First-principles data

PBEsol gives Ta2NS (space group Amm2, No. 38) (uniaxially strained by -1.2% along [010]) a longest N bond length in the first coordination shell of 2.293 Å and a mean ε_trans of 0.331 %.
PBEsol predicts that Al6N3PAs2 (space group Cm) (-3% uniaxial strain along [001]) has a longest N bond length in the first coordination shell of 2.039 Å and a mean ε_trans of 0.979 %.